r2SCAN + spin-orbit coupling run on SrTa2O6 in P4/mmm, conduction-band electrons finished: Seebeck coefficient at 900 K and a carrier concentration of 1e+18 cm⁻³ = -620 μV/K, Seebeck coefficient at 900 K and a carrier concentration of 1e+19 cm⁻³ = -423 μV/K, Seebeck coefficient at 900 K and a carrier concentration of 1e+20 cm⁻³ = -231 μV/K, Seebeck coefficient at 900 K and a carrier concentration of 1e+21 cm⁻³ = -74 μV/K
HSE06 + spin-orbit coupling run on BaGe2F6 in C2/c, electrons finished: Seebeck coefficient at 900 K and a carrier concentration of 1e+18 cm⁻³ = -788 μV/K, Seebeck coefficient at 900 K and a carrier concentration of 1e+19 cm⁻³ = -590 μV/K, Seebeck coefficient at 900 K and a carrier concentration of 1e+20 cm⁻³ = -392 μV/K, Seebeck coefficient at 900 K and a carrier concentration of 1e+21 cm⁻³ = -192 μV/K
DFT-HSE06 run on SmBi in Fm-3m, conduction-band electrons finished: Seebeck coefficient at 900 K and a carrier concentration of 1e+18 cm⁻³ = -12 μV/K, Seebeck coefficient at 900 K and a carrier concentration of 1e+19 cm⁻³ = -12 μV/K, Seebeck coefficient at 900 K and a carrier concentration of 1e+20 cm⁻³ = -13 μV/K, Seebeck coefficient at 900 K and a carrier concentration of 1e+21 cm⁻³ = -24 μV/K
HSE06 + spin-orbit coupling run on alpha-SnO in P4/nmm, holes finished: Seebeck coefficient at 900 K and a carrier concentration of 1e+18 cm⁻³ = -133 μV/K, Seebeck coefficient at 900 K and a carrier concentration of 1e+19 cm⁻³ = -78 μV/K, Seebeck coefficient at 900 K and a carrier concentration of 1e+20 cm⁻³ = 215 μV/K, Seebeck coefficient at 900 K and a carrier concentration of 1e+21 cm⁻³ = 89 μV/K
r2SCAN + spin-orbit coupling run on Ba2LaAg5Se6 in C2/m, free holes finished: Seebeck coefficient at 900 K and a carrier concentration of 1e+18 cm⁻³ = 659 μV/K, Seebeck coefficient at 900 K and a carrier concentration of 1e+19 cm⁻³ = 462 μV/K, Seebeck coefficient at 900 K and a carrier concentration of 1e+20 cm⁻³ = 272 μV/K, Seebeck coefficient at 900 K and a carrier concentration of 1e+21 cm⁻³ = 125 μV/K
HSE06 + spin-orbit coupling run on C18H15AgN4O4 in P-1, conduction-band electrons (remark: The electrons are so heavy that they may hop rather than move in bands, which the calculation assumes) finished: Seebeck coefficient at 900 K and a carrier concentration of 1e+18 cm⁻³ = -785 μV/K, Seebeck coefficient at 900 K and a carrier concentration of 1e+19 cm⁻³ = -587 μV/K, Seebeck coefficient at 900 K and a carrier concentration of 1e+20 cm⁻³ = -388 μV/K, Seebeck coefficient at 900 K and a carrier concentration of 1e+21 cm⁻³ = -187 μV/K
HSE06 + spin-orbit coupling run on La2W3O12 in C2/c, conduction-band electrons finished: Seebeck coefficient at 900 K and a carrier concentration of 1e+18 cm⁻³ = -709 μV/K, Seebeck coefficient at 900 K and a carrier concentration of 1e+19 cm⁻³ = -511 μV/K, Seebeck coefficient at 900 K and a carrier concentration of 1e+20 cm⁻³ = -314 μV/K, Seebeck coefficient at 900 K and a carrier concentration of 1e+21 cm⁻³ = -124 μV/K
HSE06 + spin-orbit coupling run on Cu6TaVS8 in P-4m2, conduction-band electrons finished: Seebeck coefficient at 900 K and a carrier concentration of 1e+18 cm⁻³ = -745 μV/K, Seebeck coefficient at 900 K and a carrier concentration of 1e+19 cm⁻³ = -547 μV/K, Seebeck coefficient at 900 K and a carrier concentration of 1e+20 cm⁻³ = -350 μV/K, Seebeck coefficient at 900 K and a carrier concentration of 1e+21 cm⁻³ = -165 μV/K
r2SCAN + spin-orbit coupling run on Ba3Ti2O7 in I4/mmm, conduction-band electrons finished: Seebeck coefficient at 900 K and a carrier concentration of 1e+18 cm⁻³ = -655 μV/K, Seebeck coefficient at 900 K and a carrier concentration of 1e+19 cm⁻³ = -457 μV/K, Seebeck coefficient at 900 K and a carrier concentration of 1e+20 cm⁻³ = -260 μV/K, Seebeck coefficient at 900 K and a carrier concentration of 1e+21 cm⁻³ = -81 μV/K
r2SCAN + spin-orbit coupling run on Ag4(SO4)Te in P213, conduction-band electrons finished: Seebeck coefficient at 900 K and a carrier concentration of 1e+18 cm⁻³ = -502 μV/K, Seebeck coefficient at 900 K and a carrier concentration of 1e+19 cm⁻³ = -308 μV/K, Seebeck coefficient at 900 K and a carrier concentration of 1e+20 cm⁻³ = -134 μV/K
HSE06 + spin-orbit coupling run on antiperovskite Rb3AuO in Pm-3m, free holes finished: Seebeck coefficient at 900 K and a carrier concentration of 1e+18 cm⁻³ = -55 μV/K, Seebeck coefficient at 900 K and a carrier concentration of 1e+19 cm⁻³ = 591 μV/K, Seebeck coefficient at 900 K and a carrier concentration of 1e+20 cm⁻³ = 451 μV/K, Seebeck coefficient at 900 K and a carrier concentration of 1e+21 cm⁻³ = 253 μV/K
HSE06 + spin-orbit coupling run on Ge2TeS2 in Cc, electrons finished: Seebeck coefficient at 900 K and a carrier concentration of 1e+18 cm⁻³ = -724 μV/K, Seebeck coefficient at 900 K and a carrier concentration of 1e+19 cm⁻³ = -526 μV/K, Seebeck coefficient at 900 K and a carrier concentration of 1e+20 cm⁻³ = -329 μV/K, Seebeck coefficient at 900 K and a carrier concentration of 1e+21 cm⁻³ = -140 μV/K
r2SCAN + spin-orbit coupling run on Ba8As5F in I-4, conduction-band electrons (remark: The undoped crystal's own electrons and holes change the coefficient by 10 μV/K or more up to 10¹⁸ per cm³ at 900 K, and the second set's often at heavier doping and lower temperature too. Those values hang on the gap, and on giving electrons and holes the same relaxation time. r2SCAN usually makes a gap too narrow. HSE06 gives these bands a gap of 1.40 eV) finished: Seebeck coefficient at 900 K and a carrier concentration of 1e+18 cm⁻³ = -583 μV/K, Seebeck coefficient at 900 K and a carrier concentration of 1e+19 cm⁻³ = -396 μV/K, Seebeck coefficient at 900 K and a carrier concentration of 1e+20 cm⁻³ = -213 μV/K, Seebeck coefficient at 900 K and a carrier concentration of 1e+21 cm⁻³ = -81 μV/K
r2SCAN + spin-orbit coupling run on TaCl4 in C2/m, holes (remark: The undoped crystal's own electrons and holes change the coefficient by 10 μV/K or more up to 10¹⁹ per cm³ at 900 K, and the second set's often at heavier doping and lower temperature too. Those values, of which some even have their sign reversed, hang on the gap, and on giving electrons and holes the same relaxation time. r2SCAN usually makes a gap too narrow. HSE06 gives these bands a gap of 2.09 eV; The holes are so heavy that they may hop rather than move in bands, which the calculation assumes) finished: Seebeck coefficient at 900 K and a carrier concentration of 1e+18 cm⁻³ = -659 μV/K, Seebeck coefficient at 900 K and a carrier concentration of 1e+19 cm⁻³ = 478 μV/K, Seebeck coefficient at 900 K and a carrier concentration of 1e+20 cm⁻³ = 379 μV/K, Seebeck coefficient at 900 K and a carrier concentration of 1e+21 cm⁻³ = 171 μV/K
HSE06 + spin-orbit coupling run on Ag2GeTeS2 in Imm2, free holes finished: Seebeck coefficient at 900 K and a carrier concentration of 1e+18 cm⁻³ = 568 μV/K, Seebeck coefficient at 900 K and a carrier concentration of 1e+19 cm⁻³ = 410 μV/K, Seebeck coefficient at 900 K and a carrier concentration of 1e+20 cm⁻³ = 226 μV/K, Seebeck coefficient at 900 K and a carrier concentration of 1e+21 cm⁻³ = 100 μV/K
HSE06 + spin-orbit coupling run on Ag2InGaTe4 in I-42m, conduction-band electrons finished: Seebeck coefficient at 900 K and a carrier concentration of 1e+18 cm⁻³ = -284 μV/K, Seebeck coefficient at 900 K and a carrier concentration of 1e+19 cm⁻³ = -244 μV/K, Seebeck coefficient at 900 K and a carrier concentration of 1e+20 cm⁻³ = -137 μV/K
DFT-HSE06 run on SmOF in R-3m, electrons finished: Seebeck coefficient at 900 K and a carrier concentration of 1e+18 cm⁻³ = -743 μV/K, Seebeck coefficient at 900 K and a carrier concentration of 1e+19 cm⁻³ = -544 μV/K, Seebeck coefficient at 900 K and a carrier concentration of 1e+20 cm⁻³ = -346 μV/K, Seebeck coefficient at 900 K and a carrier concentration of 1e+21 cm⁻³ = -149 μV/K
HSE06 + spin-orbit coupling run on Ca3P2 in C2/m, electrons finished: Seebeck coefficient at 900 K and a carrier concentration of 1e+18 cm⁻³ = -770 μV/K, Seebeck coefficient at 900 K and a carrier concentration of 1e+19 cm⁻³ = -572 μV/K, Seebeck coefficient at 900 K and a carrier concentration of 1e+20 cm⁻³ = -374 μV/K, Seebeck coefficient at 900 K and a carrier concentration of 1e+21 cm⁻³ = -179 μV/K
HSE06 + spin-orbit coupling run on Sr2MgCrN4 in Pmmn, free holes finished: Seebeck coefficient at 900 K and a carrier concentration of 1e+18 cm⁻³ = 803 μV/K, Seebeck coefficient at 900 K and a carrier concentration of 1e+19 cm⁻³ = 604 μV/K, Seebeck coefficient at 900 K and a carrier concentration of 1e+20 cm⁻³ = 407 μV/K, Seebeck coefficient at 900 K and a carrier concentration of 1e+21 cm⁻³ = 216 μV/K
HSE06 + spin-orbit coupling run on Bi2(SO4)3 in R-3, conduction-band electrons finished: Seebeck coefficient at 900 K and a carrier concentration of 1e+18 cm⁻³ = -725 μV/K, Seebeck coefficient at 900 K and a carrier concentration of 1e+19 cm⁻³ = -527 μV/K, Seebeck coefficient at 900 K and a carrier concentration of 1e+20 cm⁻³ = -328 μV/K, Seebeck coefficient at 900 K and a carrier concentration of 1e+21 cm⁻³ = -123 μV/K
HSE06 + spin-orbit coupling run on La3SnO6 in Cmc21, conduction-band electrons finished: Seebeck coefficient at 900 K and a carrier concentration of 1e+18 cm⁻³ = 2 μV/K, Seebeck coefficient at 900 K and a carrier concentration of 1e+19 cm⁻³ = 1 μV/K, Seebeck coefficient at 900 K and a carrier concentration of 1e+20 cm⁻³ = 0 μV/K, Seebeck coefficient at 900 K and a carrier concentration of 1e+21 cm⁻³ = 6 μV/K
HSE06 + spin-orbit coupling run on Tl2Au2P2Se6 in C2/m, conduction-band electrons finished: Seebeck coefficient at 900 K and a carrier concentration of 1e+18 cm⁻³ = -606 μV/K, Seebeck coefficient at 900 K and a carrier concentration of 1e+19 cm⁻³ = -409 μV/K, Seebeck coefficient at 900 K and a carrier concentration of 1e+20 cm⁻³ = -220 μV/K, Seebeck coefficient at 900 K and a carrier concentration of 1e+21 cm⁻³ = -73 μV/K
HSE06 + spin-orbit coupling run on Sn2SeS in Pmn21, electrons finished: Seebeck coefficient at 900 K and a carrier concentration of 1e+18 cm⁻³ = -555 μV/K, Seebeck coefficient at 900 K and a carrier concentration of 1e+19 cm⁻³ = -374 μV/K, Seebeck coefficient at 900 K and a carrier concentration of 1e+20 cm⁻³ = -211 μV/K, Seebeck coefficient at 900 K and a carrier concentration of 1e+21 cm⁻³ = -104 μV/K
HSE06 + spin-orbit coupling run on La2MgSnO6 in P21/c, electrons finished: Seebeck coefficient at 900 K and a carrier concentration of 1e+18 cm⁻³ = -556 μV/K, Seebeck coefficient at 900 K and a carrier concentration of 1e+19 cm⁻³ = -359 μV/K, Seebeck coefficient at 900 K and a carrier concentration of 1e+20 cm⁻³ = -172 μV/K
r2SCAN + spin-orbit coupling run on HfCuSiAs in P4/nmm, free holes (remark: The undoped crystal's own electrons and holes change the coefficient by 10 μV/K or more up to 10²¹ per cm³ at 300 K, up to 10²¹ at 600 K and up to 10²¹ at 900 K, and the second set's often at heavier doping and lower temperature too. Those values, of which some even have their sign reversed, hang on the overlap, and on giving electrons and holes the same relaxation time. r2SCAN can close a real gap) finished: Seebeck coefficient at 900 K and a carrier concentration of 1e+18 cm⁻³ = -18 μV/K, Seebeck coefficient at 900 K and a carrier concentration of 1e+19 cm⁻³ = -18 μV/K, Seebeck coefficient at 900 K and a carrier concentration of 1e+20 cm⁻³ = -18 μV/K, Seebeck coefficient at 900 K and a carrier concentration of 1e+21 cm⁻³ = -16 μV/K
HSE06 + spin-orbit coupling run on BaYGaS4 in P21/m, conduction-band electrons finished: Seebeck coefficient at 900 K and a carrier concentration of 1e+18 cm⁻³ = -573 μV/K, Seebeck coefficient at 900 K and a carrier concentration of 1e+19 cm⁻³ = -376 μV/K, Seebeck coefficient at 900 K and a carrier concentration of 1e+20 cm⁻³ = -188 μV/K
HSE06 + spin-orbit coupling run on RhGa3 in P42/mnm, free holes finished: Seebeck coefficient at 900 K and a carrier concentration of 1e+18 cm⁻³ = -3 μV/K, Seebeck coefficient at 900 K and a carrier concentration of 1e+19 cm⁻³ = -3 μV/K, Seebeck coefficient at 900 K and a carrier concentration of 1e+20 cm⁻³ = -1 μV/K, Seebeck coefficient at 900 K and a carrier concentration of 1e+21 cm⁻³ = 11 μV/K
r2SCAN + spin-orbit coupling run on stillwellite-type SrBAsO5, free holes finished: Seebeck coefficient at 900 K and a carrier concentration of 1e+18 cm⁻³ = 746 μV/K, Seebeck coefficient at 900 K and a carrier concentration of 1e+19 cm⁻³ = 547 μV/K, Seebeck coefficient at 900 K and a carrier concentration of 1e+20 cm⁻³ = 348 μV/K, Seebeck coefficient at 900 K and a carrier concentration of 1e+21 cm⁻³ = 139 μV/K
HSE06 + spin-orbit coupling run on AgMg2AlTe4 in I-42m, free holes finished: Seebeck coefficient at 900 K and a carrier concentration of 1e+18 cm⁻³ = 679 μV/K, Seebeck coefficient at 900 K and a carrier concentration of 1e+19 cm⁻³ = 481 μV/K, Seebeck coefficient at 900 K and a carrier concentration of 1e+20 cm⁻³ = 288 μV/K, Seebeck coefficient at 900 K and a carrier concentration of 1e+21 cm⁻³ = 118 μV/K
HSE06 + spin-orbit coupling run on B20 RhSn, conduction-band electrons finished: Seebeck coefficient at 900 K and a carrier concentration of 1e+18 cm⁻³ = 40 μV/K, Seebeck coefficient at 900 K and a carrier concentration of 1e+19 cm⁻³ = 40 μV/K, Seebeck coefficient at 900 K and a carrier concentration of 1e+20 cm⁻³ = 36 μV/K, Seebeck coefficient at 900 K and a carrier concentration of 1e+21 cm⁻³ = -20 μV/K
HSE06 + spin-orbit coupling run on Sr2La2MgTi3O12 in P1, free holes finished: Seebeck coefficient at 900 K and a carrier concentration of 1e+18 cm⁻³ = 810 μV/K, Seebeck coefficient at 900 K and a carrier concentration of 1e+19 cm⁻³ = 612 μV/K, Seebeck coefficient at 900 K and a carrier concentration of 1e+20 cm⁻³ = 414 μV/K, Seebeck coefficient at 900 K and a carrier concentration of 1e+21 cm⁻³ = 224 μV/K
HSE06 + spin-orbit coupling run on Mg3Ga2Se6 in R3, holes finished: Seebeck coefficient at 900 K and a carrier concentration of 1e+18 cm⁻³ = 718 μV/K, Seebeck coefficient at 900 K and a carrier concentration of 1e+19 cm⁻³ = 519 μV/K, Seebeck coefficient at 900 K and a carrier concentration of 1e+20 cm⁻³ = 322 μV/K, Seebeck coefficient at 900 K and a carrier concentration of 1e+21 cm⁻³ = 129 μV/K